First-principles data

We ran r²SCAN on an O atom (bonded to 1 In and 3 Zn; to 1 In and 2 Zn without the defect; 2.78 Å from the defect) at interstitial H (charge -1; as H on metal; nearest metals Zn at 1.7 Å, Zn at 1.8 Å, Zn at 2.9 Å, Zn at 2.9 Å and In at 3.1 Å) in amorphous oxide with a metal composition of In:Ga:Zn = 5:1:6 (remark: such values missed their lab check; a learned potential made the glass; usually not the lowest form at this charge) and found that its NQCC C_Q for ¹⁷O is -3.32 MHz and its asymmetry parameter of the nuclear quadrupole interaction is 0.11.
We ran r²SCAN on a Zn atom (bonded to 4 O; 3.49 Å from the defect) at an O vacancy holding one H (charge +1; as H on metal; the missing O was bonded to 2 In and 2 Zn; nearest metals Zn at 1.7 Å, In at 2.2 Å, In at 2.5 Å, Zn at 2.7 Å and Ga at 3.2 Å) in amorphous oxide with a metal composition of In:Ga:Zn = 1:1:2 (remark: not checked against measurements; a learned potential made the glass; without the cell's charged background, about 0.2 eV higher per unit of positive charge; with the core hole its sign may differ) and found that its ΔE_B(Zn 1s, initial state) with respect to the pristine-film Zn average is -0.47 eV and its ΔE_B(Zn 1s, initial state) with respect to the same site in the defect-free cell is 0.08 eV.
When the reaction O(surface) + Cl2(g) → 2 Cl(surface) + 1/2 O2(g) on initially bare α-MoO3(010), after replacing 1.5 O per nm² by 2 Cl each (1.29 nm² cell) is calculated with HSE06//r2SCAN+rVV10 (remark: not checked against measurements; a rebuilt layer, which a real surface needn't reach; the slab may be too thin), the coverage-averaged reaction energy, 0 → this coverage is 1.31 eV.
We ran r²SCAN on an interstitial Pt atom in Si2N2O (disilicon dinitride oxide) (Cmc2_1, orthorhombic) (in the lowest form on its migration path) (remark: a rival form or path lies close; not checked against measurements) and found that its defect relaxation volume for q = 0 is 6.0 Å^3.
When zb-GaN:Sr,Hf with Sr on 16.7% and Hf on 16.7% of cation sites (stress-free, one quasi-random Ga32Sr8Hf8N48 cell) is calculated with r2SCAN+rVV10 (remark: not checked against measurements), the cell length a is 4.729 Å.
When InAlP2 (P-4m2) with Te on 3.12% of the P sites (6.8×10²⁰ cm⁻³) (ordered alloy, periodic array of neutral dopants, at the undoped r2SCAN lattice, no spin-orbit coupling) is calculated with HSE06 on r2SCAN geometries (remark: not checked against measurements), the ΔE_V on doping (host-core aligned) is -0.038 eV, the valence-band-edge spectral weight after doping is 99 %, the Te share of the VB edge is 3.2 %, the CBM shift upon doping, with host-core alignment is -0.098 eV, the unfolded spectral weight of the conduction band minimum is 93 % and the percentage contribution of tellurium to the conduction band minimum (CBM) is 1.7 %.
We ran HSE on F on O's site next to S on O's site in α-quartz SiO2 (P3221) (charge 0, spin 1/2, about C1 symmetry, nucleus: Si with 2 O at 1.62 to 1.64 Å and 1 S at 2.11 Å, with the most spin) (remark: this charge is never the stable one; the isotropic part lacks core polarization) and found that its isotropic HFCC of ²⁹Si is -1062 MHz and its anisotropic ²⁹Si hyperfine constant b (A∥ = a + 2b) is -59.9 MHz.
When Sb substituting for N in wurtzite aluminium nitride (P6_3mc, hexagonal) (net spin 1 μB at charge +1 and 0 μB at charge 0) is calculated with DD-r2SCAN + one-dimensional multiphonon theory with HSE06 coupling (remark: the carrier changes its orbital on the way; from an extrapolated curve; such values missed their lab check badly, and real capture can be far faster), the direct multiphonon hole capture cross-section at 300 K, charge state 0 is 2.1e-21 cm².
We ran r2SCAN on HSE06 geometries on the P-Cl pair (P_{Si}–Cl_{C}) in 4H-carborundum (4H polytype, charge -1, spin 1/2, on the hexagonal site of C and the quasi-cubic site of Si, about C1 symmetry, nucleus: Si with 4 C at 1.88 to 1.90 Å, 2.67 Å from the atom with the most spin) (remark: the isotropic part lacks core polarization) and found that its isotropic HFCC of ²⁹Si is -0.56 MHz and its anisotropic ²⁹Si hyperfine constant b (A∥ = a + 2b) is -1.84 MHz.
We ran transition-state theory on RPBE with PBEsol's prefactor on a single Co adatom on Cu(100) with Co in a quarter of its top layer (remark: not checked against measurements; the added element's arrangement is assumed) and found that its site-to-site jump frequency per path along the easiest direction at 25 °C is 0.00047 s⁻¹, its site-to-site jump frequency per path along the easiest direction at 100 °C is 0.78 s⁻¹, its site-to-site jump frequency per path along the easiest direction at 250 °C is 3700 s⁻¹ and its site-to-site jump frequency per path along the easiest direction at 400 °C is 400000 s⁻¹.
When an ordered monolayer of the carboxylic acid C12H24O2 (R-COOH → RCOO* + H*, R = undecyl, H* on a surface anion) on bare monoclinic ZrO2(-111) (4.51 molecules per nm², 2 per cell) is calculated with r2SCAN+rVV10 on rev-vdW-DF2 geometries (remark: not checked against measurements), the ΔE_rxn per molecule (vs uncoated surface + gas, negative if favourable) is -2.95 eV.
We ran rev-vdW-DF2 on the reaction Hf(CH3)(Cp)* → Hf(Cp)* + CH3* on Si-terminated HfSi(210) (axes b < c < a) (remark: this method puts whole depositions too far uphill) and found that its reaction energy E_rxn, non-interacting separate adsorbates is 0.99 eV.